First-principles data

hexagonal SrPd5(10-10) deposited on α-B6O(10-11)
functional: r2SCAN+rVV10
smallest cross-interface atomic separation: 2.18 angstrom
interface dipole Δ: -0.44 eV